AgIr3Sc4 in R-3m, no. 166, neutral scandium vacancy (V(Sc)) (next to 3 Ag, 5 Ir and 6 Sc), 32-atom cell, from the pure elements by PET-MAD-S 1.6 (machine-learned potential) => formation energy 3.2 eV
Ga2CuSc2 in C2/m, no. 12, neutral copper vacancy (V(Cu)), 30-atom cell, from the pure elements by MACE-MPA-0 (machine-learned potential) => formation energy 1.2 eV
CuCoRu2 in P-6m2, no. 187, neutral ruthenium antisite on the copper site (Ru(Cu)), 36-atom cell, from the pure elements by MACE-MPA-0 (machine-learned potential) => formation energy 0.1 eV
La8As3P3N in R-3m, no. 166, neutral arsenic antisite on the phosphorus site (As(P)), 30-atom cell, from the pure elements by PET-OMat-S (machine-learned potential) => formation energy 0.2 eV
Ta3ZrC4 in Pmmm, no. 47, neutral tantalum vacancy (V(Ta)) (site 1 of 2), 32-atom cell, from the pure elements by N12 (remark: doubtful: it includes the strain energy of another functional's geometry) => formation energy 5.7 eV
In2NAs in P1, no. 1, neutral arsenic vacancy (V(As)) (site 1 of 3), 24-atom cell, from the pure elements by DFT-PBEsol (remark: doubtful: it includes the strain energy of another functional's geometry) => formation energy 1.1 eV
Zn5Ag7Sr in C2, no. 5, neutral native silver interstitial (Ag(i)), 26-atom cell, from the pure elements by r²SCAN+SOC (remark: doubtful: it includes the strain energy of another functional's geometry) => formation energy 1.7 eV
SnGeSi4N8 in Pm, no. 6, neutral silicon vacancy (V(Si)) (site 1 of 4), 28-atom cell, from the pure elements by DFT-r2SCAN (remark: doubtful: the cell, or its vacuum, may be too small for this result) => formation energy 10.2 eV